DFT results

Ag1 Al2 Cu1 Te4 in P1, #1 / HSE06 / calculated minimum direct band gap: 0.788 eV
C8H4N2S2 in P21/c, #14, at 4.5 GPa / HSE06+D3 / a: 3.540 angstrom / length of lattice vector b: 15.79 angstrom / unit-cell parameter c: 6.483 angstrom / ρ: 2.037 g cm⁻³ / average distance from each atom to its closest neighbor: 1.258 angstrom / shortest H–neighbor distance in the first coordination shell: 1.078 angstrom
Hf1 K1 S2 in R-3m, #166 / PBEsol / bulk modulus: 65 GPa
In4 N1 Sb3 in R3m, #160, at 6 GPa / r2SCAN / volumetric strain: -9.576 %
BaSiP2O8 in C2/m / r2SCAN / electron effective mass: 0.53 m0
Fe1 Mn1 Zn4 in Immm, #71 / r2SCAN / DOS near EF (about ±0.2 eV): 0.351 states/eV per atom / electron spin polarization in an energy window around EF: -38.68 % / Hill-averaged shear modulus GH: 61.41 GPa / VRH-averaged elastic modulus E: 155.1 GPa / largest on-site spin moment: 3.818 μB / Voigt-Reuss-Hill Poisson ratio ν_VRH: 0.263
Au3 Co2 Ti3 in P-62m, #189 / EAM (force field) / average volume per atom: 16.2 Å³/atom
TaFeGa5 in P4/mmm / optPBE-vdW (remark: doubtful: the k-mesh, or the interpolation on it, may be too coarse) / DOS near EF (about ±0.2 eV): 0.512 states/eV per atom
Cd1 I6 K2 Sn1 in R3, #146, +1% biaxial strain in the (0001) plane / r2SCANh / calculated minimum direct band gap: 2.443 eV
Ca1 Cu2 Ge1 Se4 in I-4, #82 / SOGGA (remark: doubtful: it includes the strain energy of another functional's geometry) / formation energy from the elements: -0.50 eV/atom
Al1 Co5 Cu1 in I4mm, #107, +1.6% biaxial strain in the (001) plane, other dimensions held / EV93 / magnetic moment: 1.04 μ_B/atom
Ga4 Pt1 Sr2 Zn3 in P-4m2, #115 / optB88-vdW / DOS near EF (about ±0.2 eV): 0.461 states/eV per atom